Computed values

According to r2SCAN with semicore states, a Zn atom (bonded to 4 O at 1.90 to 2.10 Å) in a-InZnO (In:Zn = 1:5) (pristine structure from quench run 6) (remark: such values missed their lab check; a learned potential made the glass) has a QCC C_Q for Zn-67 of -25.6 MHz.

According to rev-vdW-DF2, solid Tb(C5Me5)2(allyl) (I4̄ molecular crystal with 4 formula units in the primitive unit cell) (remark: this method missed its lab check on differences between like compounds; this functional's sublimation energies depend on the pseudopotentials) has a magnitude of the static lattice energy (vibrations neglected) of 129.2 kJ/mol, a ΔH_sub(298 K) estimated as ΔE_static − 2RT of 124.2 kJ/mol, an intermolecular cohesive energy (molecules fixed in their crystal conformation) of 133.1 kJ/mol and a ΔE_intra (crystal conformation → relaxed gas-phase conformation) of -3.9 kJ/mol.